Calculated properties

Within HSE06, a Si atom (bonded to 3 O at 1.66 to 1.67 Å and 1 Hf at 3.08 Å; 1.4 Å from the defect's centre; 2.6 Å into the amorphous SiO2 from the Si/SiO2 interface at the channel's lower face) at an O vacancy (charge 0; 2.6 Å into the amorphous SiO2 from the SiO2/HfO2 interface nearest the channel's lower face) in a stack of HfO2/SiO2 gate stack on Si(001) (remark: one small model of the interface) is found to have a q_IAO(Si) in the ground state of 1.04 e.